Simulation summary

Mg<sub>3</sub>ZnO<sub>4</sub> (Imm2, orthorhombic), (100) surface plane, film thickness 3.5 Å; r²SCAN; specific surface energy: 1.27 J m-2
In<sub>5</sub>GaAs<sub>5</sub>Sb (Cm, monoclinic), S<sub>As</sub> (site 1 of 5), substituted fraction x = 1/15; N12 (remark: doubtful); ΔE<sub>sub</sub>: -0.07 eV
Zr<sub>3</sub>Ti<sub>3</sub>Ge<sub>2</sub>P (P-62m, hexagonal), Nb<sub>Ti</sub>, substituted fraction x = 1/9; r²SCAN; DOS within ~0.4 eV of E<sub>F</sub>: 0.447 states/eV per atom
Ti<sub>2</sub>Pd<sub>2</sub>Sn (R-3m, rhombohedral), (10-11) surface plane, film thickness 11.1 Å; GGA-PBEsol; DOS within ~0.2 eV of E<sub>F</sub>: 0.957 states/eV per atom; DOS spin polarization near E<sub>F</sub>: 19.04 %; largest local magnetic moment (spin contribution): 0.766 μ_B
CsFeS<sub>2</sub>O<sub>8</sub> (P-3, trigonal); PET-OMat-S (machine-learned potential) (remark: not the ground state); second-order elastic constant C<sub>44</sub>: 18.29 GPa; isotropic Poisson ratio (VRH): 0.177
Cs<sub>3</sub>ClBr<sub>2</sub> (P-3m1, trigonal); HSE; cell volume per atom: 47.6 Å³/atom
Co2AgAl3 (P4/mmm); r²SCAN; second-order elastic constant C<sub>33</sub>: 153.8 GPa; second-order elastic constant C<sub>44</sub>: 85.52 GPa; isotropic Poisson ratio (VRH): 0.293; longitudinal wave speed c<sub>L</sub> in a polycrystal: 6.087 km s⁻¹; polycrystalline transverse sound velocity: 3.296 km s⁻¹; θ<sub>D</sub> from elastic constants: 466.6 K
Sr<sub>6</sub>Te<sub>4</sub>SSe (C2/m, monoclinic); HSE; formation energy per atom: -2.03 eV/atom